Lu₃Sb₂S (P3̄m1, trigonal), lattice parameters set to Sc₃Sb₂S values by HISS → N(E) within ~0.2 eV of EF 0.202 states/eV per atom
SnCo₃Ge₂ (P6/mmm, hexagonal) by r2SCAN+rVV10 → N(E) within ~0.2 eV of EF 0.331 states/eV per atom
Ta₄Pd (Fmmm, orthorhombic) by HSE06 → N(E) within ~0.2 eV of EF 0.782 states/eV per atom
Mg₂Y₂LuIn (P3̄m1, trigonal), under biaxial strain of +0.75% in the (0001) plane by rev-vdW-DF2 → N(E) within ~0.2 eV of EF 0.841 states/eV per atom
Mo (molybdenum), +1.6% biaxial strain parallel to (111), zero out-of-plane strain by HSE06 → N(E) within ~0.2 eV of EF 0.451 states/eV per atom, average band velocity magnitude at EF 9.406 10⁵ m/s
Ni₃Si₂ (R3̄m, rhombohedral) by r²SCAN → N(E) within ~0.2 eV of EF 0.527 states/eV per atom
Ti3RuCN3 (R3m), on the lattice of Ti3NbCN3 by PBEsol → N(E) within ~0.2 eV of EF 0.499 states/eV per atom
AlGa3N2As2 (P3m1) by HSE06 → N(E) within ~0.2 eV of EF 0.050 states/eV per atom
Sr₂AgMg (Amm2, orthorhombic) by TPSS → N(E) within ~0.2 eV of EF 0.757 states/eV per atom, average band velocity magnitude at EF 4.309 10⁵ m/s
Co₂NiGe₂ (R3m, rhombohedral) by HSE06 → N(E) within ~0.2 eV of EF 0.339 states/eV per atom
ScRh₂Ni (P4/mmm, tetragonal) by HSE06 → N(E) within ~0.2 eV of EF 0.685 states/eV per atom, average band velocity magnitude at EF 4.757 10⁵ m/s, GH 86.74 GPa, Young's modulus E in the Hill approximation 225.7 GPa, C11 273.1 GPa, C12 136.7 GPa
antiperovskite La₃AlC by r²SCAN → N(E) within ~0.2 eV of EF 0.606 states/eV per atom
HfAlS (P4/nmm), on the lattice of HfGaS by r²SCAN → N(E) within ~0.2 eV of EF 0.304 states/eV per atom, isotropically averaged Drude plasma energy 4.565 eV, basal-plane Drude plasma energy ħω_p 5.498 eV, intraband plasma frequency ωp (E ∥ c) 1.429 eV, directionally averaged resistivity–mean free path product 18.42 10⁻¹⁶ Ω m², basal-plane resistivity scaling figure of merit (ρ0λ) 13.24 10⁻¹⁶ Ω m²
WAl (Cmcm, orthorhombic) by mBEEF → N(E) within ~0.2 eV of EF 0.582 states/eV per atom, average band velocity magnitude at EF 4.110 10⁵ m/s
VIr2Rh (P4/mmm), +1% biaxial strain in the (110) plane by LDA → N(E) within ~0.2 eV of EF 0.556 states/eV per atom, average band velocity magnitude at EF 4.838 10⁵ m/s, energy difference ΔE with respect to the unstrained lattice 6.034 meV atom⁻¹, direction-averaged in-plane stress σip (positive for tension) 7.298 GPa
Ru₂O₃ (ruthenium sesquioxide) (R3̄c, rhombohedral) by LDA → N(E) within ~0.2 eV of EF 0.668 states/eV per atom